near-interface V_N, Si<sub>3</sub>N<sub>4</sub> on the polar faces of GaN, d = 6.0 Å into GaN, interface 2: N-polar GaN(000-1)/Si<sub>3</sub>N<sub>4</sub> | HISS (remark: one site in one model; the same calculation in HSE06 missed its lab check) | transition level above valence band of GaN (+3/+1) 0.72 eV | transition level above valence band of GaN (+1/0) 3.59 eV | transition level above valence band of GaN (0/-1) 3.69 eV
an O vacancy with 2 N in place of 2 O beside it near the interface of SiO2 on the polar faces of GaN, 0.7 Å into the amorphous SiO2 from interface 1, the Ga face, (0001), of GaN against SiO2 | DFT-r2SCAN (remark: one site in one model; a metastable level in HSE06; involves a charge at which two N have bonded as N2 or its anion; the defect moves or rebonds away from this site; includes a wider rearrangement of the stack; its depth differs with its charge; the same calculation in HSE06 missed its lab check) | transition level above valence band of GaN (+3/+2) 0.70 eV
V_N–H pair near the HfO<sub>2</sub>/GaN(0001) heterointerface, d = 1.5 Å into GaN, interface 1: Ga-polar GaN(0001)/HfO<sub>2</sub> | DFT-HSE06 (remark: one site in one model; the passivant doesn't stay bonded at the defect; includes a wider rearrangement of the stack; its depth differs with its charge; this method missed its lab check) | transition level above valence band of GaN (+4/+2) 2.16 eV | transition level above valence band of GaN (+2/0) 2.98 eV
an N vacancy with added H near the interface of Al2O3 on GaN(0001), 4.1 Å into the GaN from interface 1, the Ga face, (0001), of GaN against Al2O3 | DFT-r2SCAN (remark: one site in one model; a metastable level in HSE06; the same calculation in HSE06 missed its lab check) | transition level above valence band of GaN (+1/0) 1.41 eV
interface-adjacent H interstitial at the coherent Al<sub>0.5</sub>Ga<sub>0.5</sub>N/GaN(0001) heterointerface, depth 5.1 Å in GaN from interface 2 (N-polar (000-1) GaN/Al<sub>0.5</sub>Ga<sub>0.5</sub>N), q = +1: bonded to 1 N, q = -1: bonded to 3 Ga | TASK (remark: one site in one model; a metastable level in HSE06; the same calculation in HSE06 missed its lab check) | transition level above valence band of GaN (0/-1) 1.47 eV
near-interface O vacancy in Al<sub>2</sub>SiO<sub>5</sub>/GaN(0001), 3.0 Å from interface 1 into the amorphous Al<sub>2</sub>SiO<sub>5</sub>, Ga-polar (0001) GaN/Al<sub>2</sub>SiO<sub>5</sub> interface, site with 1 Al + 1 Si neighbours | DFT-r2SCAN (remark: one site in one model; a metastable level in HSE06; the same calculation in HSE06 missed its lab check) | transition level above valence band of GaN (+1/0) 1.03 eV